We ran TM on the Co_Ir defect (site 2 of 2) in Ir3Ru (I4/mmm) (on 1 of 24 sublattice sites) and found that its N(E) within ~0.4 eV of E_F is 0.915 states/eV per atom, its spin polarization P close to the Fermi level is -0.80 %, its net magnetic moment of the simulation cell (spin only) is 1.967 μ_B and its max. atomic spin moment m_s is 1.486 μ_B. When the Cu_i× defect in Ni2MgAsO6 (R3) (40-atom host supercell) is calculated with r2SCAN (remark: doubtful), the N(E) within ~0.4 eV of E_F is 0.199 states/eV per atom, the spin polarization P close to the Fermi level is 97.46 %, the net magnetic moment of the simulation cell (spin only) is 13 μ_B and the max. atomic spin moment m_s is 1.581 μ_B. We ran HSE06+D3(BJ) on SnNbHf2S8 (P2/m) and found that its N(E) within ~0.4 eV of E_F is 0.188 states/eV per atom. When the Pb_As defect (site 2 of 3) in Cu3PtSr2As4 (P-4m2) (12.5% Pb-doped) is calculated with HSE12s, the N(E) within ~0.4 eV of E_F is 0.281 states/eV per atom.